Calculated properties

Task: estimate the PBEsol result for NiPdSi2 (P21/m).
Answer: shear modulus G 71 GPa and modulus of elasticity 188 GPa

Task: estimate the r²SCAN result for PrNiRh (Imma).
Answer: shear modulus G 41 GPa and modulus of elasticity 111 GPa

Q: What does r²SCAN give for NbPtGe (Pnma)?
A: The shear modulus G is 57 GPa and the modulus of elasticity is 157 GPa.

Task: estimate the r²SCAN result for KCrUO6(NO3) (P2_1/c).
Answer: shear modulus G 9 GPa and modulus of elasticity 23 GPa

Task: estimate the r²SCAN result for Ac4AsTe3 (Cmmm).
Answer: shear modulus G 28 GPa and modulus of elasticity 72 GPa

Task: estimate the r²SCAN+U result for Cu2NiSiO5 (C2/m).
Answer: shear modulus G 52 GPa and modulus of elasticity 137 GPa

Q: What does r²SCAN+U+rVV10 give for NiAsO3 (P1)?
A: The shear modulus G is 50 GPa and the modulus of elasticity is 130 GPa.

Q: What does r²SCAN give for wurtz-stannite Cu2MgSiS4?
A: The shear modulus G is 31 GPa and the modulus of elasticity is 83 GPa.

Q: What does r²SCAN+D4 give for Bi2SbTe2 (C2/m)?
A: The shear modulus G is 15 GPa and the modulus of elasticity is 38 GPa.

Q: What does r²SCAN give for RbErTe4 (P4/nbm)?
A: The shear modulus G is 18 GPa and the modulus of elasticity is 44 GPa.

Q: What does r²SCAN+rVV10 give for Zr3S (Cmcm)?
A: The shear modulus G is 60 GPa and the modulus of elasticity is 156 GPa.

Q: What does r²SCAN give for Ag2Al13 (P-3m1)?
A: The shear modulus G is 37 GPa and the modulus of elasticity is 99 GPa.

Q: What does r²SCAN give for Sc2ZnN (Cmcm)?
A: The shear modulus G is 58 GPa and the modulus of elasticity is 148 GPa.

Task: estimate the r²SCAN result for PtCdSi (Pnma).
Answer: shear modulus G 40 GPa and modulus of elasticity 110 GPa

Task: estimate the r²SCAN result for Zr3B4 (Immm).
Answer: shear modulus G 170 GPa and modulus of elasticity 395 GPa

Task: estimate the r²SCAN result for W8Cr (I4/mmm).
Answer: shear modulus G 156 GPa and modulus of elasticity 401 GPa